Calculated properties

With DFT (r2SCAN), we obtain for CsSc10Te12 [P21/m] a total magnetic moment per atom of 0.00 Bohr magnetons per atom. Calculations on BaSrSc6Ti2Os6Sb2 [P4mm] with DFT (r2SCAN) yield a room-temperature resistivity of 30.4 μΩ·cm. Calculations on Fe3Zn2B [P4132] with DFT (r2SCAN) yield a volume of 11.2 Å3/atom. With DFT (r2SCAN), we obtain for HfGe4O10 [Pbcn] a theoretical bandgap of 3.80 eV.